Simulation summary

Calculations on tantalum germanide (TaGe2) in Pnma (+0.5% uniaxial strain along [100]) with r²SCAN yield a lattice constant a of 6.516 Å, a lattice constant b of 3.479 Å, a lattice constant c of 8.934 Å, a density of 10.70 g/cm³, a mean distance to the nearest neighbour of 2.631 Å and a shortest distance from Ta to its first shell of neighbours of 2.657 Å. When unstrained TaGe2 (CrSi2 type, P6222) is measured, the density is 11.392 g/cm³ (X-ray density).

With GGA-PBEsol, we obtain for intermetallic NbFePd4 in Cmmm a lattice constant a of 3.858 Å, a lattice constant b of 11.56 Å, a lattice constant c of 3.871 Å, a density of 11.05 g/cm³ and a mean distance to the nearest neighbour of 2.674 Å.

Calculations on ordered Hf0.5Zr0.5Se1.75Te0.25 in Cm with r2SCAN+D3(BJ) yield a lattice constant a of 26.04 Å, a lattice constant b of 3.791 Å, a lattice constant c of 6.571 Å, a density of 6.453 g/cm³, a mean distance to the nearest neighbour of 2.687 Å and a β of the conventional cell of 104.6 °.

With HSE, we obtain for magnesium manganese molybdenum oxide (MgMnMo2O8) in P2 (+1% biaxial strain in the (010) plane) a lattice constant a of 4.798 Å, a lattice constant b of 5.687 Å, a lattice constant c of 4.960 Å, a density of 4.896 g/cm³, a mean distance to the nearest neighbour of 1.855 Å and a shortest distance from O to its first shell of neighbours of 1.764 Å.

Calculations on intermetallic TiNiAl6 in C2/m (at 10 GPa) with r²SCAN yield a lattice constant a of 8.797 Å, a lattice constant b of 3.812 Å, a lattice constant c of 7.116 Å, a density of 4.063 g/cm³, a mean distance to the nearest neighbour of 2.567 Å and a shortest distance from Ti to its first shell of neighbours of 2.664 Å.

With r²SCAN, we obtain for SnSi6CGe6 in Cm a lattice constant a of 16.72 Å, a lattice constant b of 3.848 Å, a lattice constant c of 9.474 Å, a density of 4.320 g/cm³, a mean distance to the nearest neighbour of 2.282 Å and a β of the conventional cell of 112.0 °.

With GGA-PBEsol, we obtain for Cr3C2 in Cmcm a lattice constant a of 2.787 Å, a lattice constant b of 9.113 Å, a lattice constant c of 6.833 Å, a density of 6.891 g/cm³ and a mean distance to the nearest neighbour of 1.947 Å. In experiments on Cr3C2 (orthorhombic, Pnma), the density is 6.68 g/cm³ (theoretical density).

Calculations on intermetallic MnFePd2Ni4 in P4/mmm (-0.5% biaxial strain in the (001) plane) with GGA-PBEsol yield a lattice constant a of 3.623 Å, a lattice constant c of 7.249 Å, a density of 9.744 g/cm³, a mean distance to the nearest neighbour of 2.547 Å, a shortest distance from Ni to its first shell of neighbours of 2.542 Å and a longest distance from Ni to its first shell of neighbours of 2.583 Å.